Pb₄Sn(CO₃)₅ (space group P1) / r2SCAN, static, by perturbation theory / static Kurtz–Perry coefficient dKP 5.78 pm/V / static-limit second-order nonlinear coefficient d for identical polarisations at the optimum orientation 8.74 pm/V
CuCrS2 (space group R3m) / r2SCAN+rVV10 / effective mass of electrons 2.29 mₑ